First-principles data

[rev-vdW-DF2] TiIrPdCu (F-43m), (110) surface, 6.4 Å film: electronic density of states near the Fermi level (within about 0.2 eV) = 0.545 states/eV per atom